1. Rh(CH2CHCHCH) adsorbed on Rh(100): optB88-vdW//rev-vdW-DF2 (remark: the same calculation in rev-vdW-DF2 missed its lab check) formation energy E_f with respect to solid rhodium and gaseous CH4 and H2 3.50 eV
2. β-Ga2O3 (space group C2/m), Be on Ga's site next to a vacancy of O, charge 0, spin 1/2, on the Ga site with 4 O at a mean 1.84 Å and the O site with 3 Ga at a mean 1.91 Å, about Cs symmetry, nucleus: O with 4 Ga at 1.87 to 2.11 Å, 2.01 Å from the atom with the most spin, mean of 2 alike: DD-PBE0 on HSE06 geometries (remark: this charge is never the stable one) isotropic hyperfine parameter a for ¹⁷O -50.9 MHz, uniaxial hyperfine constant b of the oxygen-17 nucleus (A∥ = a + 2b) -4.85 MHz, quadrupolar coupling constant χ of oxygen-17 -2.21 MHz, net spin within the atom's Voronoi cell 0.042 electrons
3. aqueous cleavage of the Si-Si bond of SiH(OSiH3)2-SiH3 (a cluster model of silicon's native oxide) by OH⁻ with N(CH3)4⁺, associative reaction path, 1 M etchant as a preformed complex, 3 added explicit waters: PBE0-D3(BJ)/SMD//B3LYP-D4 (remark: this method missed its lab check; the change with temperature is unreliable) log10 of the Eyring rate constant per bond (s⁻¹) at 80 °C and 1 M preassociated etchant 6.4
4. 2H-MoSe2, Co_i, chemical potentials referenced to the elemental phases: rev-vdW-DF2 with HSE06 band edges (remark: a lower state may be missing; not checked against measurements) defect formation enthalpy with the Fermi energy at midgap 1.73 eV, favoured charge state with the Fermi energy at the middle of the band gap 0.00 e
5. an antiparallel bilayer of MgBr2 on HfSe2 in AbC BaC stacking, sites lettered from the bottom, anions in capitals, strained to a common lattice: LDA (remark: not checked against measurements) calculated band gap 0.4 eV
6. intermediate of the gas-phase ligand exchange PtH2(MeCp)(CH3) + AlH3 → PtH3(MeCp) + AlH2(CH3), singlet state, after bond formation but before bond cleavage: r2SCAN-D4//ωB97X-D3(BJ) (remark: not checked against measurements) ΔH_298 with respect to the isolated reactants -52.0 kJ/mol
7. HfN (space group Fm-3m), added Ru atom, on a N site, having kicked out the N atom: r²SCAN Bader charge on Ru -1.43 e, local magnetic moment on Ru 0 Bohr magnetons, defect relaxation volume 26.1 Å³, shortest Ru-N interatomic distance 1.95 Å, shortest Ru-Hf interatomic distance 2.36 Å
8. the reaction CH3CH2I* → CH3CHI* + H* on Mo(110) precovered with 1.7 PhEt per nm², 1.75 nm² cell, PhEt: ethylbenzene: harmonic transition-state theory on optB88-vdW//rev-vdW-DF2 (remark: the same calculation in rev-vdW-DF2 missed its lab check on clean surfaces' barriers; the barrier may be far too high, as the path may not begin at the reactant's lowest pose; the layer rearranges into a higher form than its reference, and a lower one may exist; the search may have missed a lower arrangement of the layer; the path may rise further; only an estimate, as no saddle converged; further bonds break past the saddle) log10 of the forward rate coefficient in s⁻¹ at 200 °C -4.7, log10 of the forward rate coefficient in s⁻¹ at 300 °C -1.6, log10 of the forward rate coefficient in s⁻¹ at 400 °C 0.6